DFT results

Compound & Symmetry & System & Functional & Result \\
\hline
SrCaAl4O8 & Imm2 & at 300 K & r²SCAN & lattice thermal conductivity (a) 3.4 W/(m K); lattice thermal conductivity (b) 3.4 W/(m K); lattice thermal conductivity (c) 3.6 W/(m K) \\
magnesium sulfide MgS & R3m, rhombohedral & 300 K & r²SCAN & lattice thermal conductivity 30 W/(m K); isotopically pure lattice thermal conductivity 31 W/(m K); lattice thermal conductivity in 100 nm grains 16 W/(m K); lattice thermal diffusivity 19 mm²/s; isochoric heat capacity 1.60 MJ/(m³ K); heat capacity weighted anharmonic linewidth percent of frequency 0.63 \\
rhombohedral FLaO & - & 300 K & r²SCAN & lattice thermal conductivity 7.1 W/(m K); isotopically pure lattice thermal conductivity 7.1 W/(m K); lattice thermal conductivity in 100 nm grains 4.9 W/(m K); lattice thermal diffusivity 3.1 mm²/s; isochoric heat capacity 2.26 MJ/(m³ K); heat capacity weighted anharmonic linewidth percent of frequency 2.2 \\
Ba3NiTa2O9 & P-3m1 & at 300 K & r2SCAN+U & lattice thermal conductivity 6.1 W/(m K); isotopically pure lattice thermal conductivity 6.1 W/(m K); lattice thermal conductivity in 100 nm grains 4.3 W/(m K); lattice thermal diffusivity 2.4 mm²/s; isochoric heat capacity 2.48 MJ/(m³ K); heat capacity weighted anharmonic linewidth percent of frequency 1.6 \\